Calculated properties

formula & space group & case & theory & remark & result \\
\hline
α-quartz O2Si & P3221, No. 154 & pair made of an As-on-Si substitution and an As-on-Si substitution, charge +1, spin 1/2, about C1 symmetry, nucleus: Si with 4 O at 1.61 to 1.64 Å, 3.19 Å from the atom with the most spin & r²SCAN on HSE06 geometries & this charge is never the stable one; the isotropic part lacks core polarization & ²⁹Si a_iso -31.1 MHz; b(²⁹Si) (A∥ = a + 2b) -2.16 MHz \\
gaseous ReO3(OH) & - & name: hydroxotrioxorhenium & binary-encounter-Bethe (BEB) theory on Hartree-Fock orbitals with an ωB97M-V threshold & not checked against measurements; Hartree-Fock's electronic state may differ from DFT's & ⟨σ_ion v⟩ for Maxwellian electrons at kT_e = 2 eV 5.7e-17 m³/s; ⟨σ_ion v⟩ for Maxwellian electrons at kT_e = 3 eV 7e-16 m³/s; ⟨σ_ion v⟩ for Maxwellian electrons at kT_e = 5 eV 6.4e-15 m³/s; ⟨σ_ion v⟩ for Maxwellian electrons at kT_e = 10 eV 4.4e-14 m³/s \\
monoclinic InGaZnO4 (indium gallium zinc oxide) & P2/m, No. 10 & pair made of a Hf-on-In substitution and an O vacancy, with cation ordering, the In site having 6 O at 2.19 Å on average and the O site 1 Ga + 3 In at 2.15 Å on average, spin moment 0 μB at charge +3 and 1 μB at charge +2 & r2SCAN & one charge is never the lowest (negative U); the pair isn't bound at some charges; such energies were too low in their lab check & vertical photoionization energy for electron emission from charge state +2 1.04 eV; Eem for hole capture at q = +2 (vertical, if radiative) 0.76 eV \\
single Mo adatom on the Ru(0001) surface alloy with 25 at.% Ni in the outermost layer & - & - & r²SCAN+rVV10 & the added element's arrangement is assumed & shortest distance to an Ru atom at the most stable adsorption site 2.33 Å; height h at the preferred adsorption site, above the top atom of the clean surface 1.67 Å; Bader charge at the most stable site 0.50 e; adatom local spin magnetic moment, magnitude, by Hirshfeld analysis at the energetically most favorable site 0.00 Bohr magnetons \\
step H2O* + I* → HI* + OH* on Mo3Si(110) with Si termination & - & - & harmonic transition-state theory on RPBE//rev-vdW-DF2 & - & log10 k_fwd (s⁻¹ per site, unit coverages) at 200 °C 4.1; log10 k_fwd (s⁻¹ per site, unit coverages) at 300 °C 5.5; log10 k_fwd (s⁻¹ per site, unit coverages) at 400 °C 6.5; base-10 logarithm of the per-site reverse rate constant in s⁻¹ at 300 °C and unit coverages 9.5 \\
Si(110) surface with its remaining dangling bonds terminated by H & - & reaction SiH3CH3(g) → SiH3* + CH3* (dissociative adsorption) at two bonded surface atoms (bare Si and bare Si), surface supercell of 1.25 nm² & transition-state theory on rev-vdW-DF2//r²SCAN+rVV10 & r2SCAN+rVV10 missed its lab check on barriers & log10 of the gas-surface reaction rate in s⁻¹ per free site at a reactant gas pressure of 1 Torr and 400 °C -5.3; log10 of the gas-surface reaction rate in s⁻¹ per free site at a reactant gas pressure of 1 Torr and 600 °C -3.7; log10 of the gas-surface reaction rate in s⁻¹ per free site at a reactant gas pressure of 1 Torr and 800 °C -2.7; log10 of the gas-surface reaction rate in s⁻¹ per free site at a reactant gas pressure of 1 Torr and 1000 °C -1.9; log k (base 10, s⁻¹) referenced to the adsorbed state, T = 400 °C 2.6; log k (base 10, s⁻¹) referenced to the adsorbed state, T = 600 °C 4.8 \\
monoclinic (P21/c) HfO2 with Mg on 3.12% of the cation sites and compensating vacancies on 1.56% of the O sites & - & clamped to the polar phase's (001) plane at -3% biaxial strain, in its own lowest orientation, one quasi-random Hf31MgO63 cell & HSE06 on r²SCAN+rVV10 geometries & not checked against measurements & computed VBM–CBM gap (counting any defect levels) 5.6 eV \\
gas-phase reaction SnH3 → SnH2 + H & - & - & PBE0-D3(BJ) & - & BDE_298 204.4 kJ mol⁻¹; molar reaction entropy Δ_rS_m at 298 K and 1 bar 104 J/(mol K) \\
an isolated pair of neutral Zn and Cs atoms & - & lowest electronic state found, head-on collision, by centre-of-mass energy & scalar-relativistic r²SCAN & not checked against measurements & distance of closest approach at 1 eV 2.629 Å; distance of closest approach at 3 eV 2.202 Å; distance of closest approach at 10 eV 1.781 Å; distance of closest approach at 30 eV 1.452 Å; distance of closest approach at 100 eV 1.133 Å; distance of closest approach at 300 eV 0.889 Å \\
hexagonal Hf-Cu-Ga compound HfCuGa & P63/mmc, No. 194 & geometry optimized at the r²SCAN level & PBEsol + Boltzmann transport with a constant mean free path & not checked against measurements; the lattice has imaginary phonons at 295 K in one or more functionals & orbital contribution to the transverse MR ratio (3-axis avg., B·λ = 100 T·nm) 1.8 %; orbital contribution to the transverse MR ratio (3-axis avg., B·λ = 1000 T·nm) 36 %; three-axis-averaged longitudinal orbital magnetoresistance at Bλ = 100 T·nm 1.1 %; three-axis-averaged longitudinal orbital magnetoresistance at Bλ = 1000 T·nm 17 % \\
gaseous AlH3(NCMe) & - & NCMe: acetonitrile & PBE0-D3(BJ) & - & magnitude of the dipole moment 8.35 D; orbital energy of the HOMO -7.16 eV; computed E_gap (HOMO-LUMO) 6.31 eV; E_ZPE 175.8 kJ mol⁻¹; standard molar entropy at 298 K 326 J/(mol K); harmonic IR peak position of the most intense band 1848 cm^-1 \\
breakdown of CH3NH2 already adsorbed on Al-terminated θ-CuAl2(001) into co-products CH3* and NH2* & - & - & r²SCAN+rVV10//rev-vdW-DF2 & not checked against measurements & ΔEr (each adsorbed species calculated separately) -1.18 eV \\
TiN(111), with a full layer of O in the places of the next N, and H on one O in three & - & F atom (bonded to Ti of the surface) of adsorbed atomic F, coverage 1.08 per nm² & r²SCAN ΔSCF on r²SCAN+rVV10 geometries & its lab check passed, but had no case like this; an idealized termination; a bond of the surface opens; the hole is probably overscreened in this small cell & F 1s core-level binding energy relative to EF (calibrated against one experimental peak) 685.30 eV \\
GaAs & F-43m & Sc on Ga's site at the extrinsic stacking fault on (111), charge 0, relative to its site in the bulk & r²SCAN (VASP) & not checked against measurements & relative energy of the site in a cubic-stacked layer 1.2 Å from the fault centre towards the anion-terminated face -0.071 eV; site energy at 2.0 Å from the fault center toward the cation face (hexagonal stacking) -0.058 eV; relative defect energy ΔE at a hexagonal (h) site 4.5 Å from the fault mid-plane towards the anion-polar face -0.062 eV; site energy at 5.3 Å from the fault center toward the cation face (cubic stacking) -0.066 eV; site energy at 8.6 Å from the fault center toward the cation face (cubic stacking) -0.001 eV \\
cubic Y2O3 & Ia-3 & Si on O's site & r²SCAN with HSE06 band edges & an unsure finite-size correction; the host's gap may be too narrow; the carriers probably lie mostly on the host's atoms & trap level Et − Ev (+4/+3) 3.25 eV; trap depth Ec − Et (+4/+3) 2.40 eV \\
gas-phase reaction e + Ir(O)H2 → Ir(O)H + H⁺ + 2e & - & - & B2GP-PLYP-D3(BJ)//ωB97X-D3(BJ) & not checked against measurements & thermochemical threshold at 0 K 16.42 eV \\
asymmetric 33.6° grain boundary (-2 -13 5)/(-3 -3 2) (Σ33) in fcc Al & - & - & r2SCAN & - & largest interstitial void radius (void center to nearest nucleus) 2.31 Å \\
gas-phase dissociative ionization e⁻ + SiCl2(SMe) → SiCl2⁺ + SMe + 2 e⁻ & - & - & PBE0-D3(BJ)//ωB97X-D3(BJ) & not checked against measurements & thermochemical threshold at 0 K 11.54 eV \\
transition state of the gas-phase ligand exchange Al(CH3CH(CH3)O)(CH3)2 + Si2H6 → AlH(CH3)2 + CH3CH(CH3)OSiH2SiH3 & - & along the singlet reaction coordinate & ωB97X-D3(BJ) & - & breaking Al–O bond length 1.80 Å; Mayer bond order of the breaking Al–O bond 0.67; breaking Si–H bond length 1.63 Å; Mayer bond order of the breaking Si–H bond 0.59; r_Al–H (forming bond) 1.77 Å; Mayer bond order of the developing aluminum–hydrogen bond 0.37 \\
cubic Ni-Al compound NiAl & Pm-3m, No. 221 & Ar-on-Ni substitution & RPBE + defect scattering theory & not checked against measurements & residual resistivity per atomic percent in the dilute limit 14.2 μΩ cm per at.% \\
the gas-phase dissociative ionization e⁻ + HfF4(OMe2) → HfF4 + Me2O⁺ + 2 e⁻ & - & - & PBE0-D3(BJ)//ωB97X-D3(BJ) & not checked against measurements & thermochemical threshold at 0 K 10.40 eV \\
the reaction MoF6* → MoF5* + F* on Si-terminated tetragonal MoSi2(112) precovered with 9.7 F per nm² & - & 1.24 nm² cell & rev-vdW-DF2 & this method missed its lab check on clean surfaces' barriers; the surface itself rearranges; the layer rearranges into a higher form than its reference, and a lower one may exist; an adsorbed state may be short-lived; the barrier may be too high, as the path starts above the reactants' lowest state; may include a further rebuilding of the surface & Ea from the adsorbed reactant 0.36 eV \\
single gas-phase pair of neutral Mo atoms & - & lowest-lying state found, measured from the free-atom dissociation limit & scalar-relativistic r²SCAN & not checked against measurements & E_int at R = 1.3 Å 33.85 eV; E_int at R = 1.4 Å 17.63 eV; E_int at R = 1.5 Å 7.981 eV; E_int at R = 1.6 Å 2.481 eV; E_int at R = 1.8 Å -1.771 eV; E_int at R = 2 Å -2.499 eV \\
In-Ga-Zn oxide (amorphous, 1:2:1 metal atomic ratio) & - & Ga atom (bonded to 4 O at 1.81 to 1.92 Å), undefected host, quenched structure no. 1 & r2SCAN & such values missed their lab check; a learned potential made the glass; the sign means little, as η is near 1 & ⁷¹Ga QCC (C_Q) 20.6 MHz; quadrupolar asymmetry parameter ηQ 0.90 \\